{"compound": "cubic ordered LaSe0.75S0.25", "space_group": "Pm-3m, no. 221", "system": "lattice fixed to that of Y4Se3S", "method": "revTPSS", "remark": "doubtful: the k-mesh, or the interpolation on it, may be too coarse", "D(E) averaged from about 0.2 eV below to about 0.2 eV above E_F [states/eV per atom]": 0.417}
{"compound": "GaGeSb", "space_group": "R-3m", "method": "DFT (LDA)", "D(E) averaged from about 0.2 eV below to about 0.2 eV above E_F [states/eV per atom]": 0.124}
{"compound": "tetragonal Ag2BaAs2", "space_group": "I4/mmm, no. 139", "method": "WC", "D(E) averaged from about 0.2 eV below to about 0.2 eV above E_F [states/eV per atom]": 0.407}
{"compound": "tetragonal SnTi2Mg", "space_group": "P4/mmm, no. 123", "method": "vdW-DF-C09", "D(E) averaged from about 0.2 eV below to about 0.2 eV above E_F [states/eV per atom]": 1.004, "average Fermi velocity [10⁵ m/s]": 3.028}
{"compound": "trigonal V6N", "space_group": "P-31m, no. 162", "system": "lattice fixed to that of Ti6N", "method": "HSE12s", "D(E) averaged from about 0.2 eV below to about 0.2 eV above E_F [states/eV per atom]": 0.798}
{"compound": "tetragonal CuNiTaSi2", "space_group": "I-4m2, no. 119", "method": "DFT-PBEsol", "D(E) averaged from about 0.2 eV below to about 0.2 eV above E_F [states/eV per atom]": 0.215, "arithmetic mean of the Voigt and Reuss shear moduli [GPa]": 74.35, "Hill Young's modulus E_H [GPa]": 198.8, "C11 [GPa]": 261.4, "C12 [GPa]": 185.0, "C13 [GPa]": 160.1}
{"compound": "hexagonal NiTiSb", "space_group": "P6_3mc, no. 186", "method": "DFT (r2SCAN)", "D(E) averaged from about 0.2 eV below to about 0.2 eV above E_F [states/eV per atom]": 0.621, "Drude ħω_p (rms average over x, y and z) [eV]": 2.503, "ħω_p,ab [eV]": 1.447, "c-axis Drude plasma frequency [eV]": 3.823, "direction-averaged ρλ [10⁻¹⁶ Ω m²]": 23.09, "in-plane ρ_0 × λ (⊥ c) [10⁻¹⁶ Ω m²]": 62.88}
{"compound": "rhombohedral Ga2AuLa", "space_group": "R-3m, no. 166", "system": "-3% equibiaxial strain in (0001)", "method": "AM05", "D(E) averaged from about 0.2 eV below to about 0.2 eV above E_F [states/eV per atom]": 0.510, "average Fermi velocity [10⁵ m/s]": 5.383, "E(ε) − E(0) [meV atom⁻¹]": 22.20, "direction-averaged in-plane stress σ_ip (positive for tension) [GPa]": -5.656}
{"compound": "cubic InPd3", "space_group": "Pm-3m, no. 221", "system": "+1.6% axial strain along [110] at fixed cross-section", "method": "DFT (r2SCAN)", "D(E) averaged from about 0.2 eV below to about 0.2 eV above E_F [states/eV per atom]": 0.741, "average Fermi velocity [10⁵ m/s]": 3.799, "E(ε) − E(0) [meV atom⁻¹]": 2.802, "uniaxial stress (+ tensile, − compressive) [GPa]": 3.429}
{"compound": "tetragonal Al4CuIr5", "space_group": "P4/mmm, no. 123", "method": "DFT-PBEsol", "D(E) averaged from about 0.2 eV below to about 0.2 eV above E_F [states/eV per atom]": 0.281, "arithmetic mean of the Voigt and Reuss shear moduli [GPa]": 129.3, "Hill Young's modulus E_H [GPa]": 330.7, "C11 [GPa]": 402.1, "C12 [GPa]": 171.1, "C13 [GPa]": 177.8}
{"compound": "orthorhombic Ru2WNbTa2", "space_group": "Cmmm, no. 65", "method": "hybrid DFT (HSE06)", "D(E) averaged from about 0.2 eV below to about 0.2 eV above E_F [states/eV per atom]": 0.383, "arithmetic mean of the Voigt and Reuss shear moduli [GPa]": 131.1, "Hill Young's modulus E_H [GPa]": 339.0, "ν_VRH": 0.293, "aggregate compressional wave velocity V_P [km s⁻¹]": 5.536, "transverse elastic wave velocity in the polycrystal [km s⁻¹]": 2.997}
{"compound": "NbRh2", "space_group": "P63/mmc", "method": "r2SCAN+rVV10", "D(E) averaged from about 0.2 eV below to about 0.2 eV above E_F [states/eV per atom]": 0.960}
{"compound": "rhombohedral Y2NS", "space_group": "R3m, no. 160", "method": "r2SCAN+SOC", "D(E) averaged from about 0.2 eV below to about 0.2 eV above E_F [states/eV per atom]": 0.457, "average Fermi velocity [10⁵ m/s]": 3.708}
{"compound": "orthorhombic In2GaZnAu4Ba2", "space_group": "C222, no. 21", "method": "optB88-vdW", "remark": "doubtful: it relaxed to a cell whose proportions differ from the given one's by over 8%", "D(E) averaged from about 0.2 eV below to about 0.2 eV above E_F [states/eV per atom]": 0.565}
{"compound": "trigonal Ga2YGe2", "space_group": "P-3m1, no. 164", "system": "lattice fixed to that of YAl2Ge2", "method": "MS2", "D(E) averaged from about 0.2 eV below to about 0.2 eV above E_F [states/eV per atom]": 0.348}
{"compound": "CuAl", "space_group": "Pm-3m", "method": "HISS", "D(E) averaged from about 0.2 eV below to about 0.2 eV above E_F [states/eV per atom]": 0.280, "average Fermi velocity [10⁵ m/s]": 9.107}
{"compound": "tetragonal ZnPd5Se", "space_group": "P4/mmm, no. 123", "method": "DFT (LDA)", "D(E) averaged from about 0.2 eV below to about 0.2 eV above E_F [states/eV per atom]": 0.275}
{"compound": "Ba2Fe2Rh2BiAs3", "space_group": "C2", "method": "hybrid DFT (HSE06)", "D(E) averaged from about 0.2 eV below to about 0.2 eV above E_F [states/eV per atom]": 0.357}
{"compound": "tetragonal SnInPt2", "space_group": "P4/mmm, no. 123", "method": "DFT-PBEsol", "D(E) averaged from about 0.2 eV below to about 0.2 eV above E_F [states/eV per atom]": 0.332, "average Fermi velocity [10⁵ m/s]": 8.580, "Drude ħω_p (rms average over x, y and z) [eV]": 6.691, "ħω_p,ab [eV]": 6.686, "c-axis Drude plasma frequency [eV]": 6.702, "direction-averaged ρλ [10⁻¹⁶ Ω m²]": 10.63}
{"compound": "trigonal HfSeTe", "space_group": "P3m1, no. 156", "system": "uniaxial strain ε = +3.6% along [11-20]", "method": "DFT (LDA)", "D(E) averaged from about 0.2 eV below to about 0.2 eV above E_F [states/eV per atom]": 0.228}
{"compound": "tetragonal Sn2GaAg", "space_group": "P4/mmm, no. 123", "method": "DFT-PBEsol", "D(E) averaged from about 0.2 eV below to about 0.2 eV above E_F [states/eV per atom]": 0.369}
{"compound": "HfTiGe4", "space_group": "Amm2", "system": "-1.2% biaxial strain in the (001) plane", "method": "DFT (r2SCAN)", "D(E) averaged from about 0.2 eV below to about 0.2 eV above E_F [states/eV per atom]": 0.305, "E(ε) − E(0) [meV atom⁻¹]": 4.033, "direction-averaged in-plane stress σ_ip (positive for tension) [GPa]": -3.306}
{"compound": "tetragonal RuTi2Ta", "space_group": "P4/mmm, no. 123", "method": "WC", "D(E) averaged from about 0.2 eV below to about 0.2 eV above E_F [states/eV per atom]": 0.901, "average Fermi velocity [10⁵ m/s]": 3.840}
{"compound": "hexagonal zirconium nitride", "space_group": "P-62m, no. 189", "system": "+1.2% equibiaxial strain in (0001)", "method": "r2SCAN-L", "D(E) averaged from about 0.2 eV below to about 0.2 eV above E_F [states/eV per atom]": 0.698, "E(ε) − E(0) [meV atom⁻¹]": 4.767, "direction-averaged in-plane stress σ_ip (positive for tension) [GPa]": 5.176}